First-principles data

crystal & space group & functional & mean electron mass [electron masses] \\
\hline
Na$_2$ZrSb$_2$Se$_6$ & C2/m, no. 12 & r2SCAN+rVV10 & 0.98 \\
VRhSn & F-43m & r2SCAN & 0.48 \\
K$_2$Cd$_2$Ge$_2$O$_7$ & P-31m, no. 162 & r2SCAN & 0.32 \\
Sr3CaMn2Ti2O12 & Cmm2 & r2SCAN+U & 0.54 \\
Ba2V3F12 & P-1 & r2SCAN+U & 34.00 \\
Ca$_6$ZrSe$_8$ & Fm-3m, no. 225 & r2SCAN+rVV10 & 0.84 \\
Na2CeYTe4 & P2/m & r2SCAN+rVV10 & 1.70 \\
Ba(O$_2$)$_3$ & C2/c, no. 15 & r2SCAN & 5.90 \\